Calculated properties

Calculations on interstitial Fe in wurtzite GaN [P63mc] (charge +2, 4 unpaired electrons) with r²SCAN yield a distance from Fe to N (the 3 nearest N) of 1.93 Å, a stretching force constant between Fe and N (the 3 nearest N) of 9.1 eV/Å², a distance from Fe to Ga (the 3 nearest Ga) of 2.41 Å, a stretching force constant between Fe and Ga (the 3 nearest Ga) of 7.4 eV/Å², a distance from Fe to Ga (the 4th to 6th nearest Ga) of 2.49 Å and a stretching force constant between Fe and Ga (the 4th to 6th nearest Ga) of 5.1 eV/Å².